Calculated properties

the reaction Ru(chd)(CO)3* + O* → Ru(chd)(CO)2* + CO2* on Ru(0001) precovered with 5.0 O per nm², 1.59 nm² cell, chd: 1,3-cyclohexadiene by harmonic transition-state theory on r2SCAN+rVV10//rev-vdW-DF2 (remark: the same calculation in rev-vdW-DF2 missed its lab check on clean surfaces' barriers; the barrier may be too low, as DFT didn't follow the whole path; DFT didn't follow the whole path; may be too fast, as any rise to the separated fragments isn't counted) => log10 of the forward rate constant in s⁻¹ at 200 °C, per site at unit coverages -6.1, log10 of the forward rate constant in s⁻¹ at 300 °C, per site at unit coverages -2.7, log10 of the forward rate constant in s⁻¹ at 400 °C, per site at unit coverages -0.3
gas-phase ion-pair formation e⁻ + SnCl(OMe) → Sn(OMe)⁺ + Cl⁻ + e⁻ by CCSD(T)//ωB97X-D3(BJ) (remark: not checked against measurements) => 0 K thermochemical threshold energy 7.06 eV
Br in place of one N atom 2.1 Å below the TiN(100) surface by BEEF-vdW on rescaled rev-vdW-DF2 geometries (remark: the same calculation in rev-vdW-DF2 missed its lab check on pure metals; run without spin, though it may be magnetic) => substitution energy (Br taken from gaseous HBr minus ½ H2, N returned to gaseous NH3 minus 3/2 H2) 6.83 eV, energy of the impurity at this site relative to the same kind of site 4.3 Å deep (negative means more stable here) 0.46 eV
amorphous InGaZnO4 (a-InGaZnO4), O atom (bonded to 1 Ga and 3 Zn; to 1 Ga and 2 Zn without the defect; 2.62 Å from the defect) at an O vacancy holding one H (charge -1; as H on metal; the missing O was bonded to 2 Ga and 1 Zn; nearest metals In at 2.0 Å, In at 2.1 Å, In at 2.4 Å, Ga at 2.8 Å and Ga at 3.5 Å) by HSE06 on r2SCAN geometries (remark: such values missed their lab check; a learned potential made the glass; it may ionize in a larger cell; metals trap two of the electrons, and in HSE06 such forms are almost never as stable as charge +1; the sign means little, as η is near 1) => ¹⁷O quadrupole coupling C_Q (eQV_zz/h) -2.52 MHz
gaseous Ir(C5Me5)(cod), from the crystal with space group P21/c, 4 formula units per primitive cell, hypothetical packing copied from the Co analogue by rev-vdW-DF2 => μ 2.14 D, average Ir–C bond length 2.197 Å
formation of MoCl4 and SiCl4 from MoCl5 and SiCl3 via gas-phase abstraction by ωB97X-D3(BJ) => length of the reacting Mo–Cl bond in the first reactant 2.28 Å, BO_Mayer(Mo–Cl) of the reacting bond in reactant 1 1.13, Hirshfeld charge q_Mo in reactant 1 0.65 e
diffusion of subsurface H toward the Ni/Si-terminated NiSi(111) surface, axes b < a < c, 1.3 H atoms/nm², from its most stable site up to 2.15 Å deep to that on the surface by BEEF-vdW on rescaled rev-vdW-DF2 geometries (remark: not checked against measurements; a lower route may have been missed) => overall energy barrier without zero-point correction 0.00 eV
reaction 11 AlH3(N(CH3)3)(g) + RuF5(g) → RuAl6(s) + 5 AlF(g) + 11 N(CH3)3(g) + 33/2 H2(g) by ωB97M(2) with measured sublimation enthalpies and rev-vdW-DF2's formation energy of the solid (remark: the same calculation in ωB97M-V missed its lab check) => ΔrH(298 K) -5.78 eV
H-terminated 4H-SiC(0001) with bilayer steps, reaction NH3(g) + H* → NH2* + H2(g) (exchange with a surface group; the two bonds swap partners) at a surface C atom at a step's edge, 2.62 nm² cell by r2SCAN+rVV10 (remark: not checked against measurements) => net reaction energy including product desorption, from separated reactants to separated products 1.47 eV
alpha-quartz SiO2 [P3221, trigonal], nearest-neighbor Mg(Si)–H(i) pair, charge -1, C1 symmetry, atom: the defect's H, with 1 O as neighbours by r2SCAN meta-GGA => on-site IFC along the stiffest principal axis (rest of the lattice fixed) 42.3 eV/Å², on-site IFC (intermediate axis, other atoms fixed) 3.62 eV/Å², smallest eigenvalue of the on-site force-constant matrix with all other atoms held fixed 1.10 eV/Å², EZP(H) − EZP(D) in the harmonic approximation 86 meV
near-interfacial H_i defect in an a-ZrO2/a-SiO2 stack, 1.3 Å into the amorphous SiO2 from interface 1, bonded to 1 O at charge +1, bonded to 1 Si at charge -1 by r2SCAN meta-GGA (remark: one site in one model; its depth differs with its charge; the same calculation in HSE06 missed its lab check) => (+1/-1) charge transition level above the a-ZrO2 VBM 2.96 eV
TiO2 (anatase, 16 f.u.) with Be on 1 of the Ti sites and 2 H in interstitial positions, lowest arrangement found, stress-free, space group P1, the ideal anatase cell's axes a ≤ b, single domain at 0 K and fixed strain by DFT (PBEsol) (remark: the same calculation in r2SCAN+rVV10 missed its lab check) => mean static relative permittivity 48.0, zero-frequency relative permittivity along a 53.6, b-axis static dielectric constant 63.2, c-axis static dielectric constant 27.2